praseodymium nickel telluride (Pr3NiTe) (space group P2_1/m)
functional: r2SCAN
shear modulus G: 22 GPa
Young modulus: 58 GPa

indium aluminum phosphide (In2AlP3) (space group Imm2)
functional: r2SCAN+rVV10
formation energy per atom: -0.47 eV per atom

Cmc21 MoP2(010) on P2/c ScTaO4(010)
functional: r2SCAN+rVV10
shortest nearest-neighbour distance across the interface: 1.73 Å
interface dipole: 0.807 eV

tetragonal TlInTe2 (space group I4/mcm)
functional: derived from HSE06 and from an estimate of the branch point (r2SCAN)
E_BP − E_VBM (shifted): 0.591 eV